First-principles data

Task: estimate the RPBE//r²SCAN+rVV10 result for the reaction Zn* + SiCl4(g) → [1 Si in Zn's place, with 2 Cl adsorbed]* + ZnCl2(g) at a top Zn atom (originally bonded to 3 O) on bare wurtzite ZnO(10-10) (1.34 nm² cell) (remark: not checked against measurements).
Answer: calculated reaction energy of the conversion reaction -2.72 eV